Simulation summary

Within r2SCAN+rVV10 with PBEsol's Born charges and ε∞, gallium- and tantalum-doped TiO2 anatase (4 Ga and 4 Ta in place of titanium in 8 formula units) (minimum-energy configuration among those examined, no residual stress, sp. gr. P2/c, anatase parent-cell axes (a ≤ b), monodomain at constant strain and 0 K) (remark: this method missed its lab check) is found to have an avg. static dielectric constant κ of 14.3, a static dielectric constant along a of 14.6, a static relative permittivity along the b axis of 14.6 and a static dielectric tensor component εcc of 13.7.

Within HSE06 (partly with r2SCAN force constants) + T-matrix and Boltzmann transport, K on C's site in 3C-SiC (space group F-43m) (charge +3, no free-carrier scattering, 1e20 defects/cm³) (remark: the same calculation in r2SCAN missed its lab check on dopants that give free carriers; the defect's scattering is probably a little low; may not be converged in the phonon mesh; from a small supercell, whose images affect the defect strongly) is found to have a κL at 200 K of 274 W/mK, a κL at 400 K of 170 W/mK and a κL at 600 K of 126 W/mK.

Within ωB97M-V//ωB97X-D3(BJ), the fragmentation pathway [SiHCl2I]⁺ → SiHClI + [Cl]⁺ (gas phase) (remark: not checked against measurements) is found to have a reaction energy for dissociation at 0 K of 7.96 eV.

the aqueous cleavage of the Si-C bond of Si(OH)2F-CH2SiH3 (a cluster model of SiC or SiCO) by F⁻ (3 further explicit waters, etchant at 1 mol/L, associative path) was studied in LC-ωPBE-D3(BJ)/SMD//B3LYP-D4 (remark: this method missed its lab check), where its activation free energy at 25 °C (largest rise from the reactants or any earlier minimum) equals 162.8 kJ mol⁻¹ and its decadic logarithm of the Eyring–Polanyi rate per bond in s⁻¹ at 25 °C with etchant at 1 mol dm⁻³ equals -15.7.

A vanadium-on-Al antisite defect in Al3V (vanadium trialuminide) (space group I4/mmm) (TiAl3 prototype (D022), site multiplicity 2, site point group 4/mmm) was studied in r2SCAN, where its relaxation volume in a 108-site supercell equals -0.7 Å^3.

the Al–Rb pair (neutral atoms, isolated) (lowest state found, referenced to the free atoms) was studied in scalar-relativistic ωB97M-V (remark: not checked against measurements), where its E_int at R = 0.5 Å equals 1007.8 eV, its E_int at R = 0.6 Å equals 575.9 eV, its E_int at R = 0.7 Å equals 343.4 eV, its E_int at R = 0.8 Å equals 220.2 eV, its E_int at R = 0.9 Å equals 149.9 eV and its E_int at R = 1 Å equals 105.1 eV.

the gas-phase ion-pair formation e⁻ + MoCl(OEt) → MoCl⁻ + OEt⁺ (rearranged) + e⁻ was studied in PBE0-D3(BJ)//ωB97X-D3(BJ) (remark: not checked against measurements; a ground state's spin is unsure), where its thermochemical threshold at 0 K equals 8.68 eV.

Within a collision-limit estimate on ωB97M-V//PBE0-D3(BJ), the gas-phase reaction GaBr3(NH3) → GaBr3 + NH3 (remark: not checked against measurements) is found to have a log10 of an upper bound on the high-pressure rate constant in s⁻¹ at 200 °C of 4.0, a log10 of an upper bound on the high-pressure rate constant in s⁻¹ at 300 °C of 6.3 and a log10 of an upper bound on the high-pressure rate constant in s⁻¹ at 400 °C of 7.9.

Within harmonic transition-state theory on optB88-vdW//rev-vdW-DF2, AlH3Cl(ads) → AlH2Cl(ads) + H(ads) on NiAl(110) with mixed Al/Ni termination (remark: the same calculation in rev-vdW-DF2 missed its lab check on barriers) is found to have a log10 k_fwd (s⁻¹) at 200 °C of 12.6, a log10 k_fwd (s⁻¹) at 300 °C of 12.7, a log10 k_fwd (s⁻¹) at 400 °C of 12.8 and a log10(k_rev/s⁻¹) at 300 °C, per site at unit coverages of 11.8.

Within HSE06, a C dangling bond (backed by three Si, a C adatom on the hollow site) near the interface of SiO2 on the polar faces of 4H-SiC (model 4) (0.5 Å into the amorphous SiO2 from interface 1, the Si face, (0001), of 4H-SiC against SiO2, total charge 0, reaction: C• + H2 → C-H + H) (remark: one path at one site in one model; the released atom ends up bonded, not free; this method missed its lab check) is found to have an initial-state energy, EIS, with the lone neutral dangling bond and H2 in the gas phase as the energy zero of 0.11 eV, a transition-state energy relative to the isolated neutral dangling bond and gas-phase H2 of 0.52 eV, a final-state energy on the reaction path, measured from the unreacted neutral dangling bond and isolated H2 of -2.21 eV and a reaction energy for infinitely separated reactants and products of -0.12 eV.

Within r2SCAN, Ti_Zn-H complex near the a-Al2O3/a-InGaZn4O7 interface (at a depth of 2.3 Å in amorphous InGaZn4O7 from interface 1) (remark: one site in one model; includes a wider rearrangement of the stack; not checked against measurements) is found to have a dissociation energy for release of a free H atom, EF = E_VBM of a-InGaZn4O7 of 3.90 eV, a H binding energy with EF at midgap of a-InGaZn4O7 (free-atom reference, positive = bound) of 3.24 eV and a dissociation energy for release of a free H atom, EF = E_CBM of a-InGaZn4O7 of 2.58 eV.

Within r2SCAN+rVV10, a 3-atom copper nucleus on the surface of monolayer MoSe2 (lowest-energy non-flat-lying structure) is found to have a shortest Cu-Cu bond length in the cluster of 2.29 Å, a shortest interatomic distance to Se in the surface of 2.37 Å, a Q_Bader of the cluster of 0.45 e, a total Hirshfeld spin moment of the cluster of 0.2 Bohr magnetons and a binding energy of the cluster to the surface, relative to the free cluster in the same frozen geometry (positive if bound) of 2.56 eV.